a-HfO2 (6.7 OH/nm²), N atom (bonded to 2 C and Si, and to Hf of the surface) of intact adsorbed SiH3(NMe2), adsorbed at an areal density of 0.84/nm² by PBEsol ΔSCF on r²SCAN+rVV10 geometries (remark: its lab check passed, but had no case like this; one small patch, and a learned potential made the glass) → BE(N 1s) relative to E_vac of the surface prior to adsorption (single-line experimental calibration) 403.96 eV
dissociation of adsorbed CF4 into adsorbed CF3 and F on W(110) by RPBE//rev-vdW-DF2 (remark: not checked against measurements) → ΔEr (each adsorbed species calculated separately) -1.00 eV
10-cation-layer rutile (P42/mnm) SnO2(001) slab in vacuum, after adsorption of 1 HF per 23 Å² on each of the two surfaces by r²SCAN+rVV10 (remark: not checked against measurements; sensitive to the arrangement of H) → cation interlayer relaxation Δd_1,2 vs. bulk (counted from the higher-E_vac surface) -6.8 %, cation interlayer relaxation Δd_2,3 vs. bulk (counted from the higher-E_vac surface) 3.7 %, cation interlayer relaxation Δd_3,4 vs. bulk (counted from the higher-E_vac surface) -2.2 %, cation interlayer relaxation Δd_4,5 vs. bulk (counted from the higher-E_vac surface) 1.5 %, cation interlayer relaxation Δd_5,6 vs. bulk (counted from the higher-E_vac surface) -1.3 %, cation interlayer relaxation Δd_6,7 vs. bulk (counted from the higher-E_vac surface) 1.5 %
extra rubidium atom in porous organosilicate glass (SiCOH) with a 2:3 methyl-to-Si ratio, charge state 0, averaged over the lowest-energy site in each cell by HSE06 on r²SCAN geometries (remark: not checked against measurements; the glass is a bond-switching model; charge or spin leaves the guest in some cells; an electronic state is unsure) → solution energy (atomic Rb reference) -0.18 eV
corundum (aluminum(III) oxide), pair made of aluminum-site yttrium and aluminum-site gallium, charge 0, atom: O with 2 Al at 1.83 to 1.85 Å, 1 Ga at 2.04 Å and 1 Y at 2.28 Å, 2.0 Å from the defect by HSE06 ΔSCF on r²SCAN geometries (remark: such values missed their lab check) → change in oxygen 1s binding energy from its perfect-crystal value -0.49 eV
H diffusion toward the bulk at the Al-terminated Al3Ta(110) surface, 1.4 H nm⁻², initial state: lowest-energy site ≤ 2.15 Å deep, final state: lowest-energy site 2.15–5 Å deep by BEEF-vdW on rescaled rev-vdW-DF2 geometries (remark: not checked against measurements; a lower minimum on the outer side makes the barrier from there higher; not the effective barrier, as the route passes a lower minimum that would trap the atom) → energy of the saddle point relative to the starting site, without zero-point energy 0.36 eV
gas-phase oxidative addition Ru(PhEt) + PH3 → RuH(PhEt)(PH2), PhEt: ethylbenzene by ωB97X-D3(BJ) → P···H distance for the cleaved bond in the product 2.34 angstrom, product Mayer bond order for the broken phosphorus–hydrogen bond 0.12, length of the newly formed Ru–P bond in the product 2.13 angstrom, MBO of the newly formed Ru–P bond in the product 1.46, length of the newly formed Ru–H bond in the product 1.61 angstrom, MBO of the newly formed Ru–H bond in the product 0.82
tantalum(III) nitride (No. 189), beryllium interstitial by PBEsol on r²SCAN geometries (remark: not checked against measurements; may not be converged with the cell's size) → solution energy of Be relative to bulk Be 4.78 eV
Al2SSe2 quintuple layer of α-In2Se3 type (Se-Al-Se-Al-S from the top), the polar form is the one with its fourfold metal below, in a form with sixfold metals and the middle anion off-centre, on its own relaxed lattice by DFT-PBEsol (remark: not checked against measurements) → total energy referenced to the polar state -31.37 meV per 5-atom cell
an intermediate of the gas-phase ligand exchange RhH2F4 + AlH3 → RhH3F3 + AlH2F, quartet, whose only reacting bonds are the old Rh-F and the new Al-F by ωB97X-D3(BJ) → interatomic distance R(Rh-F) for the bond cleaved during the reaction 2.07 angstrom, rhodium-fluorine bond order from Mayer analysis for the bond that the reaction breaks 0.34, interatomic distance R(Al-H) for the bond cleaved during the reaction 3.25 angstrom, aluminum-hydrogen bond order from Mayer analysis for the bond that the reaction breaks 0.04, Rh–H distance (bond formed in the reaction) 4.99 angstrom, Mayer bond order of the new Rh–H bond made by the reaction 0.00
In-Zn-O in the amorphous phase (In:Zn at. ratio 1:1), In atom (bonded to 6 O; 3.68 Å from the defect) at an O vacancy (charge +2; the missing O was bonded to 2 In and 2 Zn; nearest metals Zn at 2.1 Å, In at 2.3 Å, Zn at 2.5 Å, In at 3.0 Å and In at 3.6 Å) by LAK on r²SCAN geometries (remark: such values missed their lab check, which had only other elements; a learned potential made the glass; includes a lasting rearrangement of the glass) → C_Q(¹¹⁵In) -55 MHz
OH-terminated α-cristobalite SiO2(101) bearing 4.9 single Si–OH groups per square nanometer, W atom (in F4H3N2W; bonded to 4 F and 2 N, and to O of the surface) of the adsorbed product of the step O-WF5* + N2H4 → O-WF4(NHNH2)* + HF (earlier: WF6 binds at O-H and loses F as HF), adsorbed at an areal density of 0.61/nm² by PBEsol ΔSCF on r²SCAN+rVV10 geometries (remark: its lab check passed, but had no case like this; its calibration, in a metal, may not carry over; the product may have lower forms; less sure, as electrons probably drifted into a level that the hole pulls down; functionals disagree widely; less sure for a transition metal in a compound) → BE(W 4f7/2) relative to E_vac of the surface prior to adsorption (single-line experimental calibration) 41.95 eV